Calculated properties

compound, symmetry, case, functional, remark, result
amorphous 5:1:6 indium-gallium-zinc oxide, -, "O atom (bonded to 4 Zn at 1.90 to 2.05 Å), quenched, defect-free, sample ID 6", r²SCAN, "such values missed their lab check; a learned potential made the glass; the sign means little, as η is near 1", quadrupole coupling C_Q of ¹⁷O 3.02 MHz; field-gradient asymmetry η 0.94
aqueous-phase B–O bond breaking in the B(OH)F-OSi(OH)3 borosilicate-glass cluster model by anionic OH⁻ with N(CH3)4⁺, -, "1 M pre-complexed etchant, +3 explicit H2O, associative route", ωB97M-V/SMD//B3LYP-D4, this method missed its lab check, gas-phase electronic part of the Gibbs energy barrier at 25 °C 89.9 kJ/mol; continuum solvation part of the Gibbs energy barrier at 25 °C -25.9 kJ/mol; zero-point part of the Gibbs energy barrier at 25 °C -4.7 kJ/mol; thermal enthalpy part of the Gibbs energy barrier at 25 °C 1.6 kJ/mol; entropic (-TΔS) part of the Gibbs energy barrier at 25 °C -4.3 kJ/mol
hydrogen-free silicon oxycarbide glass with 9 atomic percent carbon (simulated as Si42C10O64), -, "reaction Si-O + HBr → Si-Br + H-O of one molecule with one Si-O bond, one typical bond, r = 1.66 Å, θ(Si–O–Si) = 129°, nearest neighbors of attacked Si: 3 O and 1 C, of leaving O: 2 Si", transition-state theory on r2SCAN+rVV10, "not checked against measurements; the glass is a bond-switching model; rough, as the saddle's unstable mode wasn't resolved; the attacked bond doesn't fully break; no tunnelling or back reaction", "log10 of the prefactor in s⁻¹ (including the zero-point term, 25 °C) 10.6; log10 of the rate constant in s⁻¹ (once the molecule is beside the bond, 400 °C) -4.7; log10 of the rate per bond in s⁻¹ (in equilibrium with the gas at 1 bar, 400 °C) -8.8; log10 of the prefactor in s⁻¹ (including the zero-point term, 400 °C) 11.1; log10 of the rate constant in s⁻¹ (once the molecule is beside the bond, 900 °C) 2.2; log10 of the rate per bond in s⁻¹ (in equilibrium with the gas at 1 bar, 900 °C) -2.9"
the reaction SiH3CH3* → SiH2CH3* + H* on Ni-terminated δ-Ni2Si(100) (axes b < a < c) precovered with 5.7 Cl per nm², -, 1.05 nm² cell, harmonic transition-state theory on r2SCAN+rVV10//rev-vdW-DF2, "the same calculation in rev-vdW-DF2 missed its lab check on clean surfaces' barriers; the layer rearranges into a higher form than its reference, and a lower one may exist; the saddle is mainly another motion than the bond's breaking", "log10 of the backward rate constant in s⁻¹ (300 °C, per site at unit coverages) 8.4"
bare Mo(110), -, "band of the symmetric stretch of H bonded to Mo and Si (mixed with the antisymmetric stretch of H bonded to Mo and Si; 2 modes per cell) at the reacting site before the step SiH3* → SiH2* + H* (earlier: SiH4 dissociates at its bond to H), 1.1 nm² cell", PBEsol, such values missed their lab check in r2SCAN+rVV10, harmonic wavenumber (intensity-weighted mean) 1533 cm-1
RuCp2 adsorbed on β-Si3N4(10-10) with 4.5 NH2 and 4.5 NH per nm², -, "adsorbed as the whole molecule, 0.76 per square nanometre", ωB97M-V//r2SCAN+rVV10, not checked against measurements, adsorption energy (negative if bound) -1.00 eV
non-crystalline Ga-Zn oxide of metal composition Ga:Zn = 2:1, -, "O atom (bonded to 2 Ga; to 3 Ga without the defect; 3.73 Å from the defect) at interstitial H (charge -1; as a hydroxyl; nearest metals Zn at 2.3 Å, Ga at 2.4 Å, Ga at 2.5 Å, Zn at 2.6 Å and Ga at 3.3 Å)", HSE06 on r2SCAN geometries, such values missed their lab check; a learned potential made the glass; it may ionize in a larger cell; metals trap two of the electrons, quadrupole coupling C_Q of ¹⁷O 6.43 MHz
hydroxylated (101) face of α-cristobalite SiO2 with 4.9 OH nm⁻² present as single silanols, -, "gain peak (mostly the O-H stretch of hydrogen-bonded OH bonded to Si) in the infrared difference spectrum (after less before, reacting groups only, field normal to the surface, 20 cm-1 line width) of the step Ta-O-H* + HfCl4 → Ta-O-HfCl3* + HCl (earlier: TaCl5 binds at O-H and loses Cl as HCl, then H2O replaces the grafted group's Cl with OH, releasing HCl (four times)), 1.6 nm² supercell", r2SCAN+rVV10, such values missed their lab check in r2SCAN+rVV10; the product may have lower forms, harmonic wavenumber 3489 cm-1
rutile TiO2, P42/mnm, Rh on Ti's site, HSE06, -, zero phonon line (electron capture at charge 0) 2.21 eV; relaxation energy (electron capture at charge 0) 0.72 eV; mean phonon energy (electron capture at charge 0) 84 meV; lower bound on the Huang Rhys factor (electron capture at charge 0) 8.5; classical barrier to nonradiative capture (electron capture at charge 0) 0.78 eV; emission peak if radiative (electron capture at charge 0) 1.49 eV
dimer-reconstructed Si(100)-(2×1) surface with each dimer atom capped by one Cl, -, "etch step (*Ge)(*Si)(*SiCl)SiCl + Cl(g) → (*Si)(*SiCl)SiCl2 + *Ge• (Cl• breaking the Si-Ge back bond, from the Si side; Ge in place of one of the site's Si neighbours), surface unit cell of 1.18 nm²", RPBE//r2SCAN+rVV10, not checked against measurements; other bonds change too; without the halogen atom's spin-orbit coupling, reaction energy (from the separated reactants to the product) -0.84 eV
OH⁻-mediated Si–N bond breaking with N(CH3)4⁺ participation in the SiCN model compound Si(CH3)2(NH2)-NHSiH3 in water, -, "1 M pre-complexed etchant, +3 explicit H2O, associative route", B3LYP-D4/C-PCM, this method missed its lab check; ωB97M-V's Si-N barriers are far below those from measured etch rates, Gibbs energy rise at 25 °C (between the two points that set ωB97M-V's barrier) 97.3 kJ/mol
(CH3)2NNH2 adsorbed on the (0001) surface of ruthenium precovered with 0.6 p-cymene per nm², -, "1.59 nm² cell, cymene: p-cymene", rev-vdW-DF2, -, shortest bond from adsorbate N to surface Ru 2.19 Å; C-N bond length within the adsorbate 1.48 Å; N-N bond length within the adsorbate 1.48 Å
"Zn2SnO4 (P4122), with 12.5% of Zn replaced by In (3.1 × 10^21 cm^-3)", -, "ordered neutral dopants, site CN = 4 (O neighbors), undoped-host lattice (r2SCAN), site sym. 2, w/o SOC", HSE06 on r2SCAN geometries, "not checked against measurements; another form is close in energy, and other methods may prefer it", Fermi level above the conduction band edge (undoped host with as many electrons in jellium) 2.056 eV
Ge, -, "N_Ge-C_Ge complex, at the measured lattice, charge -3, C1 symmetry, local vibrational mode: the 3rd highest of 5, mainly a stretch of Ge-N", r²SCAN, -, isotope shift of the harmonic wavenumber (¹⁵N in place of ¹⁴N at the defect's N) -9.1 cm-1; isotope shift of the harmonic wavenumber (¹³C in place of ¹²C at the defect's C) -7.5 cm-1
RuO2, P42/mnm, "rutile-type structure, in shear on (001) along [010], other stresses relaxed", r²SCAN, -, strain normal to the plane (at 1.4% shear strain) 0.0 %; strain normal to the plane (at 3.5% shear strain) 0.0 %; strain normal to the plane (at 7% shear strain) 0.0 %; strain normal to the plane (at 10.5% shear strain) 0.0 %; strain normal to the plane (at 14% shear strain) 0.0 %; strain normal to the plane (at 17.5% shear strain) 0.0 %
an extra Cl atom in amorphous TiSi, -, "mean over cells, without zero-point energy", r²SCAN, "not checked against measurements; a site's energy may be too low, if the glass itself settled; a most stable site has a host atom moved to another place, and a lower one may have been missed; a learned potential made the glass", "solution energy at the most stable site (per atom, from Cl2 gas) -0.50 eV"
BAs, F-43m, "under a constant hydrostatic pressure of 4 GPa, in shear on (111) along [11-2], other stresses relaxed, stress and strain counted from the hydrostatic state", r²SCAN, -, strain normal to the plane (at 1.4% shear strain) 0.0 %; strain normal to the plane (at 3.5% shear strain) 0.0 %; strain normal to the plane (at 7% shear strain) 0.2 %; strain normal to the plane (at 10.5% shear strain) 0.3 %; strain normal to the plane (at 14% shear strain) 0.5 %; strain normal to the plane (at 17.5% shear strain) 0.6 %
reaction of adsorbed cyclo[C(CHO)CHCHCHCH] with adsorbed O to adsorbed cyclo[C(CO)CHCHCHCH] and OH on Rh(100), -, -, RPBE//rev-vdW-DF2, not checked against measurements, reaction energy (each species adsorbed separately) -0.27 eV
gas-phase protolysis Ru(acac)3 + HCl → Ru(acac)2Cl + Hacac, -, "Hacac: acetylacetone (enol), acac: acetylacetonate", PW6B95-D3(BJ)//ωB97X-D3(BJ), the same calculation in ωB97M-V missed its lab check on transition metals' reaction enthalpies, reaction enthalpy at 298 K 69.0 kJ/mol
CH3 adsorbed on Al-terminated θ-CuAl2(001) precovered with 1.1 iPr-amd per nm², -, "1.83 nm² cell, iPr-amd: N,N'-diisopropylacetamidinate", rev-vdW-DF2, this method missed its lab check on clean surfaces, adsorption energy (negative if bound) -2.33 eV
lone boron adatom on monolayer WSe2, -, -, r2SCAN+rVV10, a lower site may have been missed, distance to the nearest Se atom (at the easiest hop's saddle) 2.13 Å; height above the clean surface's outermost atom (at the easiest hop's saddle) 2.07 Å; Bader charge (at the easiest hop's saddle) 0.09 e; magnitude of its Hirshfeld spin moment (at the easiest hop's saddle) 0.56 μB
ZrSiO4, I41/amd, "La on Zr's site next to a vacancy of O, charge -2, spin 1/2, about Cs symmetry, nucleus: O with 1 Si at 1.72 Å and 2 Zr at 2.08 to 2.21 Å, 4.37 Å from the atom with the most spin, mean of 2 alike", DD-PBE0 on HSE06 geometries, "the sign means little, as η is near 1", quadrupole coupling eQVzz/h of ¹⁷O 2.33 MHz
elementary step Ti(CH3)Cl3(ads) + H(ads) → Ti(CH3)Cl2(ads) + HCl(ads) on C54-TiSi2(111) (Si termination) precovered with 17.6 H nm⁻², -, 1.36 nm² surface supercell, rev-vdW-DF2, "this method missed its lab check on clean surfaces' barriers; the layer has a lower arrangement that the search missed; the barrier may be far too high, as the path may not begin at the reactant's lowest pose; the surface itself rearranges; the layer rearranges into a higher form than its reference, and a lower one may exist; the search may have missed a lower arrangement of the layer; may include a further rebuilding of the surface", "energy of the transition state less that on the clean surface, both relative to the gas 1.96 eV"
h-BN, "P63/mmc, no. 194", "Mg_B-C_N complex, at the measured lattice, charge +1, spin 1/2, about Cs symmetry, nucleus: N with 3 B at 1.44 to 1.45 Å, 2.45 Å from the atom with the most spin, mean of 2 alike, the higher in isotropic coupling's size of 2 such", HSE06, -, principal ¹⁴N hyperfine value (smallest in size) 4.04 MHz; principal ¹⁴N hyperfine value (middle in size) 4.24 MHz; principal ¹⁴N hyperfine value (largest in size) 9.95 MHz; core-polarization part of the isotropic ¹⁴N hyperfine coupling -1.79 MHz